r²SCAN+U run on ZnFeGeO₄ (P4₁22) finished: energy above hull = 6 meV/atom, density = 5.80 g/cm³
DFT-r2SCAN run on Fe₂Rh₃Pd (P4/mmm) finished: energy of formation = -0.13 eV per atom
DFT-r2SCAN run on HfBeSi (P63/mmc) finished: permittivity at 633 nm (ε1) = 5.1, permittivity at 633 nm (ε2) = 20
DFT-r2SCAN run on TlTaS₃ (Pnma) finished: mean Bader charge (Tl) = 0.69 e, mean Bader charge (Ta) = 2.18 e, mean Bader charge (S) = -0.96 e